delta-WN, fluorine replacing nitrogen (F_N), dopant: F, 5.56% | r²SCAN | lattice parameter a: 2.870 Å | lattice parameter c: 2.927 Å | change in average atomic volume: 2.544 %